* Sc5Si6 (Cmmm): r²SCAN λ⟨ω²⟩ 228 meV², logarithmic average phonon frequency ω_log in r2SCAN, including any spin-orbit correction 26.3 meV
* BaPt2Sn2 (P21/m): Eliashberg theory (on r2SCAN's linear response, with PBEsol's spin-orbit correction) λ⟨ω²⟩ 46.2 meV², logarithmic average phonon frequency ω_log in r2SCAN, including any spin-orbit correction 7.7 meV